Calculated properties

compound  case  method  remark  result
OH/H-terminated Si(100)-(2×1) (one of each per dimer, all OH on the same side of the dimer row)  C atom (in CO; bonded to O, and to 2 Si of the surface) of reacted CO (inserted into a surface Si-Si bond), coverage 0.85 per nm²  HSE06 ΔSCF on r2SCAN+rVV10 geometries  other products may be lower; less sure, as electrons probably drifted into a level that the hole pulls down  C 1s XPS peak position on a binding-energy scale zeroed at the adsorbate-free surface's vacuum level and calibrated with one measured line 290.07 eV
gaseous triethylamine (NEt3)  C atom (bonded to 2 H, N and C; one of 3 alike), isolated molecule  HSE06 ΔSCF on r2SCAN+rVV10 geometries  -  C 1s photoelectron peak position on a vacuum-referenced binding-energy scale calibrated with one experimental line 291.08 eV; shift in C 1s core ionisation energy relative to carbon attached to 4 H in CH4 gas 0.24 eV
uncovered (110) face of tungsten  C atom (in C8H13Pt; bonded to H and 2 C, and to 2 W of the surface; one of 2 alike) of reacted Pt(MeCp)Me3 (split into C8H13Pt (on W) and CH3 (on W)), coverage 0.88 per nm²  r2SCAN ΔSCF on r2SCAN+rVV10 geometries  its lab check passed, but had no case like this; other products may be lower  BE(C 1s) relative to the Fermi edge with single-line experimental calibration 284.30 eV
(101) face of alpha-cristobalite SiO2 carrying 4.9 hydroxyls per square nanometre as single silanols  C atom (in C4H12N2Sn; bonded to 3 H and N; C-N 1.44 Å) of the adsorbed product of the step O-Sn(NMe2)3* + H → O-Sn(NMe2)2* + HNMe2 (earlier: Sn(NMe2)4 binds at O-H and loses NMe2 as HNMe2), coverage 0.61 per nm²  r2SCAN ΔSCF on r2SCAN+rVV10 geometries  its lab check passed, but had no case like this; the product may have lower forms  C 1s XPS peak position on a binding-energy scale zeroed at the adsorbate-free surface's vacuum level and calibrated with one measured line 291.55 eV
uncovered (0001) face of cobalt  C atom (bonded to O and Mo; one of 3 alike) of intact adsorbed Mo(CO)6, coverage 1.19 per nm²  RPBE ΔSCF on r2SCAN+rVV10 geometries  its lab check passed, but had no case like this; at best metastable, as a reacted form is lower  BE(C 1s) relative to the Fermi edge with single-line experimental calibration 285.67 eV
Ir(111)-(2×2)-O (θ = 1/4, fcc sites)  C atom (bonded to 2 H and 2 C; one of 2 alike) of intact adsorbed BuSH, coverage 0.98 per nm²  r2SCAN ΔSCF on r2SCAN+rVV10 geometries  its lab check passed, but had no case like this; the hole is probably overscreened in this small cell  BE(C 1s) relative to the Fermi edge with single-line experimental calibration 284.38 eV
gaseous (tert-butyl)tris(dimethylamido)tin (Sn(tBu)(NMe2)3)  C atom (bonded to 3 H and C; one of 3 alike), isolated molecule  r2SCAN ΔSCF on r2SCAN+rVV10 geometries  -  C 1s photoelectron peak position on a vacuum-referenced binding-energy scale calibrated with one experimental line 290.31 eV; shift in C 1s core ionisation energy relative to carbon attached to 4 H in CH4 gas -0.53 eV; C 1s CLS in the initial-state approximation, relative to C bonded to 4 H in an isolated CH4 molecule 0.49 eV; final-state term of ΔBE(C 1s) vs. gas-phase CH4 (reference C bonded to 4 H) -1.02 eV
hydroxylated anatase TiO2(001) slab with 4.7 terminally bound OH per nm² of surface  C atom (bonded to 3 H and C; 2.1 Å above the adsorbate-free surface's top heavy atom) of intact adsorbed iPrOH, coverage 0.78 per nm²  r2SCAN ΔSCF on r2SCAN+rVV10 geometries  the real surface's full reconstruction is left out  C 1s XPS peak position on a binding-energy scale zeroed at the adsorbate-free surface's vacuum level and calibrated with one measured line 290.68 eV
gaseous trimethoxyphosphine (P(OMe)3)  C atom (bonded to 3 H and O; one of 3 alike), isolated molecule  PBEsol ΔSCF on r2SCAN+rVV10 geometries  -  C 1s photoelectron peak position on a vacuum-referenced binding-energy scale calibrated with one experimental line 292.29 eV; shift in C 1s core ionisation energy relative to carbon attached to 4 H in CH4 gas 1.45 eV
gaseous tris(tert-butoxy)(hydroxy)silane (Si(OH)(OtBu)3)  C atom (bonded to 3 H and C; one of 9 alike), isolated molecule  RPBE ΔSCF on r2SCAN+rVV10 geometries  -  C 1s photoelectron peak position on a vacuum-referenced binding-energy scale calibrated with one experimental line 290.13 eV; shift in C 1s core ionisation energy relative to carbon attached to 4 H in CH4 gas -0.71 eV
bare Ru(0001)  C atom (bonded to 3 H and C) of intact adsorbed acetic acid, coverage 0.99 per nm²  PBEsol ΔSCF on r2SCAN+rVV10 geometries  the hole is probably overscreened in this small cell; a charge-transfer final state, so the main line may lie higher  BE(C 1s) relative to the Fermi edge with single-line experimental calibration 285.75 eV
bare Mo(110)  C atom (bonded to 3 H and Si; one of 2 alike) of intact adsorbed SiMe2(NMe2)2, coverage 0.89 per nm²  r2SCAN ΔSCF on r2SCAN+rVV10 geometries  its lab check passed, but had no case like this; at best metastable, as a reacted form is lower; the hole is probably overscreened in this small cell  BE(C 1s) relative to the Fermi edge with single-line experimental calibration 284.74 eV